First-principles data

crystal, symmetry, theory, result
ScVRh4Ga2, P4/mmm, r²SCAN, ωp 2.96 eV; square root of the mean-square Fermi velocity 3.08 ×10⁵ m/s; ρ·λ 21.6 ×10⁻¹⁶ Ω m²; minimum plasma frequency 2.86 eV; max. plasma freq. 3.15 eV; product of resistivity and electron mean free path along the most favourable axis 21.6 ×10⁻¹⁶ Ω m²
HfTiNbAu, P4mm, r²SCAN, ωp 5.03 eV; square root of the mean-square Fermi velocity 4.28 ×10⁵ m/s; ρ·λ 8.73 ×10⁻¹⁶ Ω m²; minimum plasma frequency 4.14 eV; max. plasma freq. 5.42 eV; product of resistivity and electron mean free path along the most favourable axis 7.64 ×10⁻¹⁶ Ω m²
La2Au4AlGe3, P-4m2, r²SCAN, ωp 4.40 eV; square root of the mean-square Fermi velocity 6.74 ×10⁵ m/s; ρ·λ 18.2 ×10⁻¹⁶ Ω m²; minimum plasma frequency 3.46 eV; max. plasma freq. 4.80 eV; product of resistivity and electron mean free path along the most favourable axis 15.4 ×10⁻¹⁶ Ω m²
Au4InGa2, R-3m, r²SCAN, ωp 7.17 eV; square root of the mean-square Fermi velocity 10.7 ×10⁵ m/s; ρ·λ 10.6 ×10⁻¹⁶ Ω m²; minimum plasma frequency 6.52 eV; max. plasma freq. 7.48 eV; product of resistivity and electron mean free path along the most favourable axis 9.98 ×10⁻¹⁶ Ω m²
Pt4GaSi3, Pm, r²SCAN, ωp 4.48 eV; square root of the mean-square Fermi velocity 7.60 ×10⁵ m/s; ρ·λ 19.4 ×10⁻¹⁶ Ω m²; minimum plasma frequency 3.94 eV; max. plasma freq. 5.05 eV; product of resistivity and electron mean free path along the most favourable axis 16.4 ×10⁻¹⁶ Ω m²
Pt2AgIn2, P4/mbm, r²SCAN, ωp 6.11 eV; square root of the mean-square Fermi velocity 9.61 ×10⁵ m/s; ρ·λ 13.1 ×10⁻¹⁶ Ω m²; minimum plasma frequency 5.53 eV; max. plasma freq. 7.14 eV; product of resistivity and electron mean free path along the most favourable axis 9.10 ×10⁻¹⁶ Ω m²
Ni3Mn2V(PO4)6, R3, r²SCAN+U, ωp 0.52 eV; square root of the mean-square Fermi velocity 0.61 ×10⁵ m/s; ρ·λ 122 ×10⁻¹⁶ Ω m²; minimum plasma frequency 0.49 eV; max. plasma freq. 0.56 eV; product of resistivity and electron mean free path along the most favourable axis 99.5 ×10⁻¹⁶ Ω m²
WPt3Zn2, P4/mmm, r²SCAN, ωp 5.96 eV; square root of the mean-square Fermi velocity 7.06 ×10⁵ m/s; ρ·λ 10.9 ×10⁻¹⁶ Ω m²; minimum plasma frequency 5.67 eV; max. plasma freq. 6.09 eV; product of resistivity and electron mean free path along the most favourable axis 10.6 ×10⁻¹⁶ Ω m²
MgPdAl3, Pnma, r²SCAN, ωp 4.69 eV; square root of the mean-square Fermi velocity 7.38 ×10⁵ m/s; ρ·λ 17.8 ×10⁻¹⁶ Ω m²; minimum plasma frequency 3.84 eV; max. plasma freq. 5.98 eV; product of resistivity and electron mean free path along the most favourable axis 11.4 ×10⁻¹⁶ Ω m²
Mg5Pd6Ga, Immm, r²SCAN, ωp 6.50 eV; square root of the mean-square Fermi velocity 8.18 ×10⁵ m/s; ρ·λ 9.94 ×10⁻¹⁶ Ω m²; minimum plasma frequency 6.03 eV; max. plasma freq. 6.98 eV; product of resistivity and electron mean free path along the most favourable axis 8.95 ×10⁻¹⁶ Ω m²
AlTi2V2N3, P6_3/mmc, r²SCAN, ωp 1.74 eV; square root of the mean-square Fermi velocity 2.19 ×10⁵ m/s; ρ·λ 40.0 ×10⁻¹⁶ Ω m²; minimum plasma frequency 1.01 eV; max. plasma freq. 2.01 eV; product of resistivity and electron mean free path along the most favourable axis 31.2 ×10⁻¹⁶ Ω m²
PdZr2S4, Fd-3m, r²SCAN, ωp 0.95 eV; square root of the mean-square Fermi velocity 2.40 ×10⁵ m/s; ρ·λ 140 ×10⁻¹⁶ Ω m²
Y2RuCuC, P4/mmm, r²SCAN, ωp 4.40 eV; square root of the mean-square Fermi velocity 5.68 ×10⁵ m/s; ρ·λ 15.1 ×10⁻¹⁶ Ω m²; minimum plasma frequency 3.69 eV; max. plasma freq. 5.56 eV; product of resistivity and electron mean free path along the most favourable axis 9.86 ×10⁻¹⁶ Ω m²
V6O13, Cm, r²SCAN+U, ωp 1.28 eV; square root of the mean-square Fermi velocity 3.61 ×10⁵ m/s; ρ·λ 111 ×10⁻¹⁶ Ω m²; minimum plasma frequency 0.11 eV; max. plasma freq. 2.17 eV; product of resistivity and electron mean free path along the most favourable axis 39.2 ×10⁻¹⁶ Ω m²
Ca3MgZn8, R3m, r²SCAN, ωp 5.10 eV; square root of the mean-square Fermi velocity 6.88 ×10⁵ m/s; ρ·λ 14.0 ×10⁻¹⁶ Ω m²; minimum plasma frequency 5.04 eV; max. plasma freq. 5.21 eV; product of resistivity and electron mean free path along the most favourable axis 14.0 ×10⁻¹⁶ Ω m²
NiBi3, Im-3, r²SCAN+rVV10, ωp 3.80 eV; square root of the mean-square Fermi velocity 5.21 ×10⁵ m/s; ρ·λ 19.3 ×10⁻¹⁶ Ω m²
CuMn2Se2S2, F-43m, r²SCAN, ωp 2.19 eV; square root of the mean-square Fermi velocity 3.04 ×10⁵ m/s; ρ·λ 35.3 ×10⁻¹⁶ Ω m²; current spin polarisation P 100 %
Cu6AgZn12, R-3, r²SCAN, ωp 8.43 eV; square root of the mean-square Fermi velocity 12.5 ×10⁵ m/s; ρ·λ 8.94 ×10⁻¹⁶ Ω m²; minimum plasma frequency 8.26 eV; max. plasma freq. 8.78 eV; product of resistivity and electron mean free path along the most favourable axis 8.33 ×10⁻¹⁶ Ω m²
SrIr6In12, R-3m, r²SCAN, ωp 3.35 eV; square root of the mean-square Fermi velocity 5.32 ×10⁵ m/s; ρ·λ 25.1 ×10⁻¹⁶ Ω m²; minimum plasma frequency 3.18 eV; max. plasma freq. 3.43 eV; product of resistivity and electron mean free path along the most favourable axis 24.5 ×10⁻¹⁶ Ω m²
Y2MgZn6, P-3m1, r²SCAN, ωp 5.09 eV; square root of the mean-square Fermi velocity 5.35 ×10⁵ m/s; ρ·λ 11.0 ×10⁻¹⁶ Ω m²; minimum plasma frequency 4.96 eV; max. plasma freq. 5.16 eV; product of resistivity and electron mean free path along the most favourable axis 10.9 ×10⁻¹⁶ Ω m²
IrZnSn, P4/nmm, r²SCAN, ωp 5.08 eV; square root of the mean-square Fermi velocity 8.12 ×10⁵ m/s; ρ·λ 15.7 ×10⁻¹⁶ Ω m²; minimum plasma frequency 5.01 eV; max. plasma freq. 5.11 eV; product of resistivity and electron mean free path along the most favourable axis 15.3 ×10⁻¹⁶ Ω m²
Mg2MnAu8, C2/m, r²SCAN, ωp 5.91 eV; square root of the mean-square Fermi velocity 9.22 ×10⁵ m/s; ρ·λ 13.9 ×10⁻¹⁶ Ω m²; minimum plasma frequency 5.49 eV; max. plasma freq. 6.14 eV; product of resistivity and electron mean free path along the most favourable axis 13.2 ×10⁻¹⁶ Ω m²
Sc4PtAg2In, R-3m, r²SCAN, ωp 3.90 eV; square root of the mean-square Fermi velocity 4.06 ×10⁵ m/s; ρ·λ 13.8 ×10⁻¹⁶ Ω m²; minimum plasma frequency 3.38 eV; max. plasma freq. 4.13 eV; product of resistivity and electron mean free path along the most favourable axis 12.5 ×10⁻¹⁶ Ω m²
Ca3LaAu2, Pmc2_1, r²SCAN, ωp 1.95 eV; square root of the mean-square Fermi velocity 2.62 ×10⁵ m/s; ρ·λ 37.2 ×10⁻¹⁶ Ω m²; minimum plasma frequency 1.42 eV; max. plasma freq. 2.56 eV; product of resistivity and electron mean free path along the most favourable axis 24.6 ×10⁻¹⁶ Ω m²